Computed values

According to r2SCAN+rVV10, Fd-3m LaRu2(111) on P-1 Mg2V2O7(001) has a smallest cross-interface atomic separation of 2.05 Å and an interface dipole potential step ΔV of -1.53 eV. At the r2SCAN+rVV10 level, ScGe$_2$ (010) deposited on MgCN$_2$ (11$\bar{2}$0), lattice match 3 shows a smallest cross-interface atomic separation of 2.39 Å and an interface dipole potential step ΔV of 0.696 eV. At the r2SCAN+rVV10 level, Au (100) deposited on GaO$_2$H (100) shows a smallest cross-interface atomic separation of 2.61 Å and an interface dipole potential step ΔV of 0.742 eV. At the r2SCAN+rVV10 level, PtIn$_2$ (110) deposited on AgGaSe$_2$ (101) shows a smallest cross-interface atomic separation of 2.67 Å and an interface dipole potential step ΔV of -0.369 eV. At the r2SCAN+rVV10 level, V$_3$Sb (111) deposited on TbVO$_4$ (100) shows a smallest cross-interface atomic separation of 1.92 Å and an interface dipole potential step ΔV of -0.742 eV. At the r2SCAN+rVV10 level, Fm-3m Cu(100) on R-3 La4Ti3O12(10-14) shows a smallest cross-interface atomic separation of 2.00 Å and an interface dipole potential step ΔV of 1.55 eV. At the r2SCAN+rVV10 level, cubic La (100) deposited on PtAs$_2$ (100) shows a smallest cross-interface atomic separation of 2.78 Å and an interface dipole potential step ΔV of -2.43 eV. According to r2SCAN+rVV10, Nb (111) deposited on La$_2$O$_2$S (0001) has a smallest cross-interface atomic separation of 2.06 Å and an interface dipole potential step ΔV of 1.55 eV. According to r2SCAN+rVV10, ZrGe (110) deposited on ZrGeTe$_4$ (010) has a smallest cross-interface atomic separation of 2.63 Å and an interface dipole potential step ΔV of -0.755 eV. At the r2SCAN+rVV10 level, Cmcm NiB(010) on P3121 Te(10-10) shows a smallest cross-interface atomic separation of 2.32 Å and an interface dipole potential step ΔV of 0.618 eV. According to r2SCAN+rVV10, NbRh$_3$ (110) deposited on CaZnF$_4$ (101), lattice match 2 has a smallest cross-interface atomic separation of 1.95 Å and an interface dipole potential step ΔV of 0.0579 eV. According to r2SCAN+rVV10, TiN (100) deposited on Y$_2$Si$_2$O$_7$ (010) has a smallest cross-interface atomic separation of 2.26 Å and an interface dipole potential step ΔV of 0.758 eV. According to r2SCAN+rVV10, Nb$_5$Te$_4$ (100) deposited on PbTi$_3$O$_7$ (001), lattice match 2 has a smallest cross-interface atomic separation of 2.05 Å and an interface dipole potential step ΔV of 0.769 eV. At the r2SCAN+rVV10 level, Mg (0001) deposited on monoclinic ZrO$_2$ (110) shows a smallest cross-interface atomic separation of 1.99 Å and an interface dipole potential step ΔV of 1.36 eV. At the r2SCAN+rVV10 level, LiF (100) deposited on cubic C (100) shows a smallest cross-interface atomic separation of 2.42 Å. At the r2SCAN+rVV10 level, Au (100) deposited on AgInTe$_2$ (001) shows a smallest cross-interface atomic separation of 2.71 Å and an interface dipole potential step ΔV of -0.296 eV. At the r2SCAN+rVV10 level, Au (110) deposited on La$_2$TiO$_5$ (100) shows a smallest cross-interface atomic separation of 2.20 Å and an interface dipole potential step ΔV of 1.28 eV. At the r2SCAN+rVV10 level, Fm-3m Pd(111) on Fd-3m C(111), fit 2 shows a smallest cross-interface atomic separation of 2.04 Å. According to r2SCAN+rVV10, TiC (100) deposited on Sr$_3$SiO (010) has a smallest cross-interface atomic separation of 1.98 Å and an interface dipole potential step ΔV of 2.22 eV. According to r2SCAN+rVV10, Ti$_5$Al$_2$C$_3$ (0001) deposited on SiSe$_2$ (010) has a smallest cross-interface atomic separation of 2.45 Å and an interface dipole potential step ΔV of -0.323 eV. At the r2SCAN+rVV10 level, PtSe$_2$ (0001) deposited on LaVO$_4$ (001) shows a smallest cross-interface atomic separation of 2.86 Å and an interface dipole potential step ΔV of -0.0480 eV. At the r2SCAN+rVV10 level, BaNb$_4$O$_6$ (001) deposited on CdTe (100) shows a smallest cross-interface atomic separation of 2.44 Å and an interface dipole potential step ΔV of -0.849 eV. At the r2SCAN+rVV10 level, Nb$_3$Au (110) deposited on Bi$_2$Al$_4$O$_9$ (001) shows a smallest cross-interface atomic separation of 1.86 Å and an interface dipole potential step ΔV of 0.745 eV. According to r2SCAN+rVV10, Fdd2 Au2O3(010) on P3221 SiO2(10-10) has a smallest cross-interface atomic separation of 1.67 Å. At the r2SCAN+rVV10 level, In (101) deposited on rhombohedral MoS$_2$ (0001) shows a smallest cross-interface atomic separation of 3.02 Å and an interface dipole potential step ΔV of -0.766 eV. According to r2SCAN+rVV10, Pd$_3$Sn (110) deposited on Ca$_3$SiO (100) has a smallest cross-interface atomic separation of 2.36 Å and an interface dipole potential step ΔV of 2.48 eV. According to r2SCAN+rVV10, Li (100) deposited on SiC$_2$N$_4$ (100), lattice match 4 has a smallest cross-interface atomic separation of 2.02 Å and an interface dipole potential step ΔV of -1.13 eV. At the r2SCAN+rVV10 level, Nb (110) deposited on Na$_2$Se (111), lattice match 2 shows a smallest cross-interface atomic separation of 2.68 Å and an interface dipole potential step ΔV of 2.43 eV. At the r2SCAN+rVV10 level, Ag (110) deposited on NaScO$_2$ (10$\bar{1}$4), lattice match 2 shows a smallest cross-interface atomic separation of 2.33 Å and an interface dipole potential step ΔV of 1.51 eV. According to r2SCAN+rVV10, ZrIr$_3$ (100) deposited on SrTiO$_3$ (100) has a smallest cross-interface atomic separation of 2.10 Å and an interface dipole potential step ΔV of 0.720 eV. At the r2SCAN+rVV10 level, Fe$_2$B (101) deposited on RbErS$_2$ (10$\bar{1}$1) shows a smallest cross-interface atomic separation of 2.39 Å and an interface dipole potential step ΔV of 1.94 eV. According to r2SCAN+rVV10, Pm-3m HoTl(110) on I4/mcm TlSe(211) has a smallest cross-interface atomic separation of 2.67 Å and an interface dipole potential step ΔV of -0.512 eV.